Compound  Symmetry  Case  Theory  Remark  Electron spin dipole-dipole part of the fine-structure parameter D [MHz]  Unsigned ZFS E value (electron spin dipolar term only) [MHz]
α-quartz SiO2  P3221  N on O's site, charge +1, spin 1, about C1 symmetry  r²SCAN on HSE06 geometries  such values missed their lab check; HSE06, which gave the structure, may spread the hole too far; not corrected for spin contamination  48730  283
c-Si  -  Zn_Si-V_Si associate, charge -2, spin 1, about C3v symmetry  HSE06  such values missed their lab check; not corrected for spin contamination  664  0.00